We ran r²SCAN on Ba3Sc2WO9 [#164] and found that its bulk modulus is 143 GPa. When La2Ir5AlB2 [#127] is calculated with r²SCAN, the average Bader charge of La is 1.49 e, the average Bader charge of Ir is -0.94 e, the average Bader charge of Al is 1.76 e and the average Bader charge of B is -0.01 e.